[r2SCAN] hcp Ru (101̄2)[12̄10] symmetric tilt grain boundary containing P, one solute atom per 0.69 nm² (remark: not checked against measurements): FS segregation energy with the solute in its most stable site on either fracture surface, substitutional site in bulk Ru as zero (negative = bound) = -3.23 eV